transition-state theory on HSE06-D3(BJ)//r2SCAN+rVV10 run on OH-terminated amorphous SiO2 (4.1 OH nm⁻²), (2,4-dimethylpentadienyl)(ethylcyclopentadienyl)ruthenium adsorbed on a full inhibitor layer of trimethoxy(propyl)silane (bound by Si(nPr)(OMe)3 + H* → SiC5H13O2* + CH4O; 2.8 per nm²), less one molecule per cell,, surface cell area 1.45 nm² (remark: not checked against measurements; one patch of a glass that a learned potential made; the slab has a lower form; with estimated vibrations) finished: Arrhenius E_a for molecular desorption at 250 °C = 0.81 eV, log10 of the molecular desorption rate constant in s⁻¹ at 150 °C = 9.2, log10 of the molecular desorption rate constant in s⁻¹ at 250 °C = 11.1, log10 of the molecular desorption rate constant in s⁻¹ at 350 °C = 12.3